Mg impurity at the fcc Cu Σ9 (221)[11̄0] symmetric tilt GB, boundary loaded with 1.3 solute atoms per nm² by r2SCAN (remark: this method missed its lab check) => segregation energy at the most stable site, relative to the most stable site in bulk Cu (negative = bound) -0.33 eV